DFT results

r2SCAN+rVV10 predicts that a short-circuited Pt(111)/Hf0.5Zr0.5O2(111)/Pt(111) capacitor with the film in the ferroelectric Pca2_1 phase (6 cation planes thick, ordered alloy, fcc Pt strained to fit the film, abrupt single-domain model, polarization counted from cubic fluorite, with 1/2 O removed and 1/2 N added for each outermost cation at its top interface, polarized away from the top interface, at the interface that the polarization points away from) (remark: not checked against measurements) has a distance between the film's outermost cation plane and the first electrode plane of 2.85 Å, a rumpling of the electrode's first atomic plane of 0.82 Å, a total Bader charge in the interface-side half of the electrode slab of 0.57 e/nm², an average Bader charge per N atom in the film's outermost N layer of -1.06 e, an average Bader charge per O atom in the film's outermost O layer of -1.28 e and a maximum protrusion of film nitrogen beyond the film's outermost cations of 1.59 Å.
r2SCAN+rVV10 gives the band of the C-O stretch of CO bonded to Al (mixed with the C-O stretch of CO bonded to Mo; one mode per cell) at the reacting site after the step Mo(CO)6 → Mo(CO)5* + CO* on clean Al(111) surface (cell area 1.1 nm²) (remark: not checked against measurements; the product may have lower forms) an IR intensity per cell with the field normal to the surface of 2.9 km/mol.
r2SCAN ΔSCF on r2SCAN+rVV10 geometries gives a C atom (in C5H4N; bonded to H and 2 C; 3.7 Å above the adsorbate-free surface's top heavy atom) of reacted pyridine (split into C5H4N (on O and Pt) and H (on Pt)) on (111) surface of platinum with 25% of its fcc hollows occupied by oxygen in a 2×2 superstructure (coverage 0.94 × 10¹⁴ cm⁻²) (remark: not checked against measurements; other products may be lower) a core-level C 1s binding-energy shift (relative to C bonded to H and 2 C in gaseous pyridine, 1.39 and 1.39 Å from its heavy neighbours, after adding the adsorbate-free surface's work function) of -0.83 eV, an initial-state part of the C 1s shift (relative to C bonded to H and 2 C in gaseous pyridine, 1.39 and 1.39 Å from its heavy neighbours, after adding the adsorbate-free surface's work function) of 1.19 eV and a final-state (screening) part of the C 1s shift (relative to C bonded to H and 2 C in gaseous pyridine, 1.39 and 1.39 Å from its heavy neighbours, after adding the adsorbate-free surface's work function) of -2.02 eV.
HSE06 hybrid DFT predicts that the Be-Be pair (BeB–BeB) in c-BN (charge -1, spin 1/2, about C2v symmetry, nucleus: N with 3 B at 1.53 to 1.55 Å and 1 Be at 1.68 Å, 2.6 Å from the atom with the most spin, mean of 2 alike) has a PAW-sphere p spin population of the atom of 0.085 electrons.
r2SCAN meta-GGA gives a Zn atom (bonded to 4 O; 3.46 Å from the defect) at interstitial H (charge -1; as a hydroxyl; nearest metals Zn at 2.3 Å, Ga at 2.5 Å, Ga at 3.1 Å, Zn at 3.4 Å and Ga at 3.4 Å) in a-GaZnO (Ga:Zn = 2:1) (remark: not checked against measurements; a learned potential made the glass; metals trap two of the electrons; without the cell's charged background, about 0.2 eV higher per unit of positive charge; with the core hole its sign may differ) an initial-state ΔBE(Zn 1s) vs. the Zn mean in the defect-free film of -0.08 eV and a Zn 1s binding energy shift without final-state effects, relative to the same atom in the absence of the defect of -0.16 eV.
r2SCAN+rVV10//rev-vdW-DF2 predicts that adsorbed SiH2Cl2 on the mixed Ru/Si-terminated (110) surface of CsCl-type RuSi with a precoverage of 7.2 Cl atoms per nm² (surface cell area 0.97 nm²) (remark: the same calculation in rev-vdW-DF2 missed its lab check on clean surfaces; the layer rearranges into a higher form than its reference, and a lower one may exist; an adsorbed state may be short-lived; it may split as it lands) has a ΔΔE_ads vs. clean surface (positive = weaker binding) of 1.23 eV.
HSE06 hybrid DFT gives Te substituting for O (TeO) in bixbyite In2O3 (total magnetic moment 1 μB for q = +1 and 0 μB for q = 0) (remark: one charge is never the lowest (negative U); such barriers missed their lab check, and real ones can be far lower) a classical barrier to electron trapping by the defect in charge state +1, from configuration-coordinate curves of 0.06 eV and an E_b (Marcus), electron capture, q = +1 of 0.05 eV.
r2SCAN+rVV10 predicts that a monoclinic P21/c Hf0.5Zr0.5O2 (001) film sandwiched between short-circuited Rh(110) electrodes (8 cation planes thick, ordered alloy, clamped to the polar phase's lattice, twofold axis a along the polar phase's long axis, fcc Rh strained to fit the film, abrupt single-domain model) (remark: not checked against measurements) has an algebraically smaller principal strain of the electrode made commensurate with the film (compression negative) of -2.3 % and a higher principal epitaxial strain of the electrode on the film (tensile positive) of -0.5 %.
DD-PBE0 on HSE06 geometries predicts that the N-vacancy pair (NP–VP) in InP (charge 0, spin 1/2, about C1 symmetry, nucleus: P with 4 In at 2.54 to 2.63 Å, 6.3 Å from the atom with the most spin) (remark: this charge is never the stable one) has a Voronoi atomic spin population ρ of 0.011 electrons.
r2SCAN on r2SCAN+rVV10 geometries gives a surface Hf atom (bonded to 5 O, and to O of the adsorbate; 1.3 Å below the adsorbate-free surface's top heavy atom) beside intact adsorbed Mo(CO)6 on bare monoclinic HfO2(001) (coverage 0.95 per nm²) (remark: the surface is metastable, as it has a lower form; a bond of the surface opens) a ground-state Bader charge of Hf of 2.62 e and a Bader charge on core-ionised Hf, counting the hole's positive charge of 2.76 e.
HSE06 hybrid DFT predicts that W substituting for Ti (WTi) in rutile (TiO2) (charge 0, spin 1, about Cs symmetry, nucleus: O with 2 Ti at 1.95 to 2.00 Å and 1 W at 1.99 Å, 4.6 Å from the atom with the most spin, mean of 2 alike) (remark: the sign means little, as η is near 1) has a ¹⁷O NQCC of 1.89 MHz and an EFG asymmetry (V_xx − V_yy)/V_zz of 0.96.
rev-vdW-DF2 predicts that N2H4* → NH2NH* + H* on Ru(0001) precovered with 2.9 CH2CHCH2/nm² (surface cell area 1.02 nm²) has a length of the breaking N-H bond in the transition state of 1.49 Å, a magnitude of the imaginary vibrational wavenumber at the saddle point, slab kept rigid of 1187 cm^-1, a net charge on the adsorbate at the saddle point (Bader partitioning) of -0.21 e and a ΔE_ZPE‡ for the forward reaction of -0.25 eV.
r2SCAN on r2SCAN+rVV10 geometries gives a slab model of the monoclinic ZrO2 (-111) surface (P21/c, free-standing, 6 cation layers) (2 H2O per face per 44 Å² cell, with 2 Al substituting Zr and 1 O vacancy in the same cell, dopants in the first cation layer) (remark: not checked against measurements; includes a lasting rearrangement of the host; sensitive to the arrangement of H) a dopant-induced shift in the vacuum-level step ΔE_vac (dopant side minus far side) of -0.73 eV.
optB88-vdW//rev-vdW-DF2 gives CH3N(C)CH2CNCH(a) → CH3N(C)CH2CNC(a) + H(a) on the Co(0001) facet (remark: the same calculation in rev-vdW-DF2 missed its lab check) a forward activation barrier from the adsorbed reactant of 0.29 eV.
GGA-PBEsol gives a perovskite BaZrO3 supercell of 8 formula units with 1 Zr replaced by Mg and another 2 by Nb (lowest-energy configuration located, stress-free, space-group symmetry P4/m, a_pc ≤ b_pc ≤ c_pc, clamped single domain at 0 K) (remark: the same calculation in r2SCAN+rVV10 missed its lab check) an average static dielectric constant of 70.5, a static ε_r (E ∥ a) of 70.1, a static permittivity in the b direction of 70.1 and a zero-frequency relative permittivity for E ∥ c of 71.4.
LAK on r2SCAN geometries predicts that a Ga atom (bonded to 5 O; 3.88 Å from the defect) at interstitial H (charge -1; as H on metal; nearest metals Ga at 1.6 Å, Ga at 1.6 Å, Ga at 2.9 Å, Ga at 3.0 Å and Ga at 3.3 Å) in a-GaZnO (Ga:Zn = 5:1) (remark: such values missed their lab check; a learned potential made the glass; usually not the lowest form at this charge) has a quadrupole interaction constant C_Q of the ⁷¹Ga nucleus of -15.4 MHz.